Calculated properties

pair of neutral Ne and W atoms in vacuum, lowest-energy electronic solution found, vs. two non-interacting atoms / scalar-relativistic r2SCAN (remark: not checked against measurements; lacks spin-orbit coupling, which matters here) / interatomic potential at 1.4 Å: 13.91 eV / interatomic potential at 1.5 Å: 8.956 eV / interatomic potential at 1.6 Å: 5.887 eV / interatomic potential at 1.8 Å: 2.886 eV / interatomic potential at 2 Å: 1.578 eV / interatomic potential at 2.2 Å: 0.803 eV
aqueous [Ce(H3SiO4)(H2O)7]³⁺, square antiprismatic, singlet, ligand bound by 1 O, protonated at O ×3; ligand, in any protonation state: silicate / B3LYP-D4/C-PCM with 12 explicit outer waters / average Ce–O(ligand) bond length: 2.096 Å / average cerium–water bond length: 2.469 Å / hydrogen-bond number NHB (donor: solute, acceptor: outer waters): 13 / count of accepted hydrogen bonds from outer-sphere water: 3
copper dialuminide (301) [I4/mcm], outer planes as cut: Al/Al/Cu/Al at depths of 0.0/0.1/0.5/0.9 Å, axes: 6.0 × 6.0 × 4.9 Å / r2SCAN+rVV10//rev-vdW-DF2 (remark: not checked against measurements; in this method the crystal is unstable against its neighbouring phases) / surface energy (at mid-range chemical potentials): 1.51 J/m2
gaseous Rh(allyl), name: (allyl)rhodium / B2GP-PLYP-D3(BJ)//ωB97X-D3(BJ) (remark: not checked against measurements; more diffuse functions might bind the anion more) / AEA: 0.23 eV / anion VDE: 0.21 eV
TiSi2 [Fddd], Mo on Ti's site / PBEsol on r2SCAN geometries (remark: not checked against measurements) / defect formation energy of dissolved Mo, chemical potentials fixed by bulk Mo and bulk Ti: 0.13 eV
hydroxylated anatase TiO2(001) (4.7 terminal OH nm⁻²), reaction O-Ti(NMe2)3* + H2O → O-Ti(NMe2)2(OH)* + HNMe2 (co-reactant's ligand exchange; following O-H* + Ti(NMe2)4 → O-Ti(NMe2)3* + HNMe2; the grafted Ti is bonded to one O of the surface), A = 1.28 nm² per surface cell / transition-state theory on rev-vdW-DF2//r2SCAN+rVV10 (remark: r2SCAN+rVV10 missed its lab check on barriers; a barrierless path may exist; a higher saddle may lie on the way; a lower path may exist) / log10[k(300 °C)/s⁻¹], starting from the adsorbed state: 6.2 / log10[k(400 °C)/s⁻¹], starting from the adsorbed state: 7.1
amorphous HfO2 surface with an OH density of 6.7 nm⁻², bis(cyclopentadienyl)dimethylhafnium adsorbed on a full inhibitor layer of acetylacetone (enol) (bound by Hacac + OH* → C5H7O2* + H2O; 3.3 per nm²), less one molecule per cell,, A = 1.19 nm² per cell / optB88-vdW//r2SCAN+rVV10 (remark: not checked against measurements; one patch of a glass that a learned potential made) / E_ads of the molecule (negative = bound): -0.80 eV
amorphous Ga-Zn oxide (Ga:Zn = 1:5), O atom (bonded to 5 Zn; 3.43 Å from the defect) at interstitial H (charge -1; as H on metal; nearest metals Ga at 1.6 Å, Zn at 2.0 Å, Zn at 2.8 Å, Zn at 2.9 Å and Zn at 3.1 Å) / HSE06 on r2SCAN geometries (remark: such values missed their lab check; a learned potential made the glass; usually not the lowest form at this charge; includes a lasting rearrangement of the glass; the sign means little, as η is near 1) / C_Q(¹⁷O): 1.75 MHz
hafnium silicate [I41/amd], Ge replacing Hf, charge -2, atom: Si with 4 O at 1.60 to 1.64 Å, 3.0 Å from the defect / HSE06 ΔSCF on r2SCAN geometries (remark: such values missed their lab check; the frozen core may make Si's shifts 10 to 20% too large) / ΔBE(Si 2p) vs. defect-free bulk: -0.94 eV
amorphous indium gallium zinc oxide with an atomic ratio of In:Ga:Zn = 2:1:3, O atom (bonded to 2 In, 1 Ga and 1 Zn; to 2 In and 1 Ga without the defect; 3.66 Å from the defect) at an O vacancy holding one H (charge -1; as H on metal; the missing O was bonded to 2 In and 2 Zn; nearest metals Zn at 1.9 Å, In at 1.9 Å, Zn at 2.3 Å, In at 2.6 Å and Zn at 3.7 Å) / LAK on r2SCAN geometries (remark: such values missed their lab check; a learned potential made the glass; it may ionize in a larger cell; metals trap two of the electrons, and in HSE06 such forms are almost never as stable as charge +1) / C_Q(¹⁷O): -2.61 MHz
Br⁻ production by DEA to gas-phase SnF3Br with SnF3 as the neutral fragment / r2SCAN-D4//ωB97X-D3(BJ) (remark: not checked against measurements) / thermochemical onset at 0 K: -0.31 eV
OH-terminated amorphous SiO2 (4.1 OH nm⁻²), O atom (in ClHHfO; bonded to H and Hf) of the adsorbed product of the step (O)2HfCl2* + H2O → (O)2HfCl(OH)* + HCl (earlier: HfCl4 binds at O-H and loses Cl as HCl, then the grafted group loses Cl as HCl to another O-H), θ = 0.69 nm⁻² / r2SCAN on r2SCAN+rVV10 geometries (remark: one small patch, and a learned potential made the glass; the surface is metastable, as it has a lower form; the product may have lower forms) / ground-state q_Bader(O): -1.23 e / atoms-in-molecules (AIM) charge on O with the core vacancy present and its charge counted: -0.72 e / extra electrons in the adsorbate's Bader volumes with the core hole relative to the ground state (overestimate of charge transfer): 0.22